Simulation summary

Within MACE-MPA-0 (machine-learned potential), Ba2LaCu2TlO7 (space group Pmm2, #25) (-0.5% uniaxial strain parallel to [001]) is found to have a volume of 15.4 Å³ per atom.
Within LDA, Hf2AgIn (space group P4mm, #99) is found to have a density of states within about 0.2 eV of the Fermi level of 0.661 states/eV per atom and a mean Fermi velocity of 3.592 10⁵ m/s.
Within vdW-DF-cx, WReSe4 (space group P-6m2, #187) is found to have a density of states within about 0.2 eV of the Fermi level of 0.575 states/eV per atom.
Within PET-OMat-S (machine-learned potential), MnAl (manganese aluminum) (space group Pm-3m, #221) (remark: without LO-TO splitting) is found to have a highest zone-center phonon of 342 cm⁻¹.
AgIn2Au (space group Cmmm, #65) was studied in GGA-PBE (remark: doubtful), where its density of states within about 0.2 eV of the Fermi level equals 0.261 states/eV per atom and its mean Fermi velocity equals 11.23 10⁵ m/s.
Within GGA-PBE, Cr5Te8 (space group P-3m1, #164) (under 2 GPa pressure) is found to have a density of states within about 0.4 eV of the Fermi level of 0.445 states/eV per atom, a spin polarisation near the Fermi level of 62.93 % and a largest spin moment on one atom of 2.963 μB.
Within GGA-PBEsol, TaWCN (space group Pmm2, #25) (-2% equibiaxial strain in (001)) is found to have a lattice constant a of 2.791 Å, a lattice constant b of 2.862 Å, a lattice constant c of 5.114 Å, a density of 15.89 g/cm³, a mean distance to the nearest neighbour of 2.174 Å and a shortest distance from Ta to its first shell of neighbours of 2.180 Å.
ordered Mg0.5Cd0.5 (space group Pm-3m, #221) was studied in MACE-MPA-0 (machine-learned potential) (remark: without LO-TO splitting), where its highest zone-center phonon equals 161 cm⁻¹.